DFT results

t-ZrO₂:Tm (P42/nmc) with 6.25% Tm on the cation sublattice and 1.56% charge-compensating V_O on the O sublattice, relaxed lattice parameters and positions (zero stress), one Zr₃₀Tm₂O₆₃ SQS, no configurational averaging by r2SCAN+rVV10 → effective coordination number of thulium 7.7, average first-shell bond length of Tm 2.300 Å, effective coordination number of zirconium 6.8, average first-shell bond length of Zr 2.159 Å, effective coordination number of oxygen 3.5, average first-shell bond length of O 2.166 Å